First-principles data

Zn2NiTi2 (P4/nmm, tetragonal) | DFT-r2SCAN | 11 component of the elastic stiffness tensor in Voigt notation 181 GPa | 12 component of the elastic stiffness tensor in Voigt notation 97.3 GPa | 13 component of the elastic stiffness tensor in Voigt notation 110 GPa | 33 component of the elastic stiffness tensor in Voigt notation 161 GPa | 44 component of the elastic stiffness tensor in Voigt notation 92.6 GPa | 66 component of the elastic stiffness tensor in Voigt notation 80.6 GPa
Zr15N16 (P-1, triclinic) | DFT-r2SCAN | 24 component of the elastic stiffness tensor in Voigt notation -0.2 GPa | 25 component of the elastic stiffness tensor in Voigt notation 1.9 GPa | 26 component of the elastic stiffness tensor in Voigt notation 33.2 GPa | 34 component of the elastic stiffness tensor in Voigt notation 12.7 GPa | 35 component of the elastic stiffness tensor in Voigt notation -27.4 GPa | 36 component of the elastic stiffness tensor in Voigt notation -12.5 GPa